DFT results

face-centered cubic Ir (under biaxial strain of -1.5% in the (001) plane) was studied in WC, where its product of resistivity and electron mean free path in the ab plane equals 3.711 10⁻¹⁶ Ω m² and its ρ_0 × λ (∥ c) equals 3.421 10⁻¹⁶ Ω m².